{"compound": "Cu2HgGeS2Se2", "space_group": "#42", "method": "B3PW91", "theoretical direct gap E_g,dir [eV]": 1.126}
{"compound": "Ca2SO", "space_group": "#51", "method": "hybrid DFT (HSE06)", "theoretical direct gap E_g,dir [eV]": 2.047}
{"compound": "Sn2Te3", "space_group": "#1", "method": "hybrid DFT (HSE06)", "theoretical direct gap E_g,dir [eV]": 1.041}
{"compound": "tetragonal caesium lead bromide", "system": "-1.2% biaxial strain in the (001) plane", "method": "DD-RSH-CAM", "theoretical direct gap E_g,dir [eV]": 3.131}
{"compound": "Cs2Rb2Ag2PAs", "space_group": "#6", "method": "RS-DDH", "theoretical direct gap E_g,dir [eV]": 1.881}
{"compound": "B2Br3I3", "space_group": "Pm", "system": "at 2 GPa", "method": "DD-RSH-CAM", "theoretical direct gap E_g,dir [eV]": 4.858}
{"compound": "CsKCd2As2", "space_group": "#156", "method": "hybrid DFT (HSE06)", "theoretical direct gap E_g,dir [eV]": 0.274}
{"compound": "MgCdHg2S4", "space_group": "R3m", "method": "HLE17", "theoretical direct gap E_g,dir [eV]": 1.195}